Simulation summary

With r2SCAN with HSE06 band edges + a polaron self-interaction correction, we obtain for the C interstitial in B-Nb2O5 (remark: a lower state may be missing; the host's gap is unsure) a transition level above valence band (+4/+3) of 3.22 eV, a transition level below conduction band (+4/+3) of 0.84 eV, a transition level above valence band (+3/0) of 3.61 eV and a transition level below conduction band (+3/0) of 0.45 eV. With dielectric-dependent range-separated hybrid r2SCAN, we obtain for the Cl-on-N defect in suspended monolayer β-ZrNCl (remark: depends on the cell's size; the same atoms are lower as another defect; such values missed their lab check) a transition level above valence band (+1/0) of 2.96 eV, a transition level below conduction band (+1/0) of 0.92 eV and a transition level relative to the vacuum level (+1/0) of -5.01 eV.